First-principles data

Task: estimate the r2SCAN+rVV10 result for Bi4 F3 I1 O1 Te3 (space group P3m1).
Answer: mean atomic volume 24.7 Å3/atom

Q: What does r2SCAN+U give for the lanthanum manganese rhodium oxide LaMnRhO4 (space group P-1) (remark: the magnetic order is undecided)?
A: The largest atom-resolved magnetic moment is 4.18 Bohr magnetons, the magnetic polarization J is 0.32 T, the spin polarization ratio at the Fermi energy (absolute value) is 16 % and the energy advantage of parallel spin alignment over the best alternative arrangement is -3 meV per magnetic atom.

Task: estimate the r²SCAN result for the lanthanum yttrium gallium oxide LaY2GaO6 (space group Cm).
Answer: calculated density 5.68 g/cc, formation energy ΔEcp relative to the most competing phases 33 meV atom⁻¹ and cohesive energy 6.60 eV/atom

Q: What does r²SCAN give for TaRh3Ge3 (space group P1)?
A: The net magnetization is 0.00 Bohr magnetons per atom.

Q: What does HSE06 give for Mg3MoO6 (space group R3)?
A: The theoretical Eg^dir is 4.02 eV and the theoretical fundamental gap including spin–orbit effects is 3.83 eV.

Task: estimate the derived from r2SCAN and from the RPA on formation and cohesion (on r2SCAN's orbitals) result for the silver gallium aluminum sulfide Ag2GaAlS4 (space group I-4).
Answer: absolute difference between the RPA and DFT formation energies 0.03 eV/atom

Q: What does r2SCAN+rVV10 give for BiNbSb2Te6 (space group P1) (no spin)?
A: The mean atomic volume is 31.7 Å3/atom.

Task: estimate the r2SCAN+rVV10 result for Au2 I1 Sb1 (space group I41/amd).
Answer: heat of formation -0.02 eV/atom

Q: What does r²SCAN give for the calcium vanadium molybdenum nitride Ca2VMoN4 (space group P63/mmc)?
A: The heat of formation is -1.14 eV/atom.

Task: estimate the r2SCAN+U result for the sodium nickel ruthenium oxide Na3Ni2RuO6 (space group Fddd).
Answer: net magnetization 0.00 Bohr magnetons per atom

Q: What does DD-r2SCANH with spin-orbit coupling give for Cu1 Hg1 Sb1 Se3 (space group Cc)?
A: The lowest direct band-to-band transition energy minus band gap in DD-r2SCANH is 0.23 eV.

Q: What does PBEsol+DMFT at 600 K with a fixed double counting, paramagnetic give for intermetallic Ti5VCrBi (space group Pmm2)?
A: The energy gap from paramagnetic DMFT is 0.0 eV, the DMFT instantaneous local magnetic moment is 2.97 Bohr magnetons and the DMFT persistent local moment is 2.25 Bohr magnetons.